According to r²SCAN+rVV10, a lone V ad-atom directly on GaN(10-10), with no layer in between (remark: a lower site may have been missed; the adatom is metastable, as it's lower once it enters or rearranges the surface; functionals disagree on its spin) has a distance to the nearest N atom (at its lowest site) of 1.97 Å, a height above the clean surface's outermost atom (at its lowest site) of 1.39 Å, a Bader charge (at its lowest site) of 0.96 e and a magnitude of its Hirshfeld spin moment (at its lowest site) of 2.78 μB.